DFT results

In3Al5N8 in Pm, neutral N vacancy (site 2 of 8), 32-atom cell by r²SCAN => mean radial shift ⟨Δr⟩ of the defect's first neighbours (negative if inward) -0.055 angstrom, displacement d_max of the most displaced host atom 0.242 angstrom
InGaO3 in Cm, neutral Ga-on-In antisite (6-fold site), 30-atom cell by GGA-PBEsol => mean radial shift ⟨Δr⟩ of the defect's first neighbours (negative if inward) -0.030 angstrom, displacement d_max of the most displaced host atom 0.272 angstrom
Ta₂ZrSi₆ in C222, neutral v_Si center (10-fold site), 36-atom simulation cell by GGA-PBE => mean radial shift ⟨Δr⟩ of the defect's first neighbours (negative if inward) -0.019 angstrom, displacement d_max of the most displaced host atom 0.180 angstrom
Ge5Si2C in P3m1, neutral Ge-on-C antisite, under -0.5% of biaxial strain in the (0001) plane (on the ordered crystal's own axes), 32-atom cell by DFT-LDA => mean radial shift ⟨Δr⟩ of the defect's first neighbours (negative if inward) 0.338 angstrom, displacement d_max of the most displaced host atom 0.338 angstrom
Al4SbPAs2 in Pm, neutral P-on-Sb antisite, 32-atom cell by GGA-PBEsol => mean radial shift ⟨Δr⟩ of the defect's first neighbours (negative if inward) -0.208 angstrom, displacement d_max of the most displaced host atom 0.214 angstrom
Zr₃HfO₈ in I4̄2m, neutral v_Zr center (site 1 of 2), 24-atom simulation cell by GGA-PBE (remark: doubtful) => mean radial shift ⟨Δr⟩ of the defect's first neighbours (negative if inward) 0.129 angstrom, displacement d_max of the most displaced host atom 0.185 angstrom
Nb₂Ta₂AsP₃ in Cm, neutral As_P center (site 2 of 3), 24-atom simulation cell by r²SCAN => mean radial shift ⟨Δr⟩ of the defect's first neighbours (negative if inward) 0.042 angstrom, displacement d_max of the most displaced host atom 0.046 angstrom
SnPb2Ge3 in I-4m2, neutral Pb vacancy, 30-atom cell by GGA-PBEsol => mean radial shift ⟨Δr⟩ of the defect's first neighbours (negative if inward) -0.832 angstrom, displacement d_max of the most displaced host atom 0.981 angstrom
In5P2As3 in Cm, neutral In vacancy (site 5 of 5), 30-atom cell by GGA-PBEsol => mean radial shift ⟨Δr⟩ of the defect's first neighbours (negative if inward) -0.186 angstrom, displacement d_max of the most displaced host atom 0.317 angstrom
PbSb2O6 in P-31m, neutral O vacancy, 27-atom cell by r²SCAN => mean radial shift ⟨Δr⟩ of the defect's first neighbours (negative if inward) -0.053 angstrom, displacement d_max of the most displaced host atom 0.279 angstrom
Ga₂CdLi in P2/m, neutral Ga_Cd center (site 2 of 2), 24-atom simulation cell by GGA-PBEsol => mean radial shift ⟨Δr⟩ of the defect's first neighbours (negative if inward) -0.028 angstrom, displacement d_max of the most displaced host atom 0.063 angstrom
ZnMgO₂ in R3̄m, neutral v_Mg center, 64-atom simulation cell by GGA-PBEsol => mean radial shift ⟨Δr⟩ of the defect's first neighbours (negative if inward) 0.170 angstrom, displacement d_max of the most displaced host atom 0.171 angstrom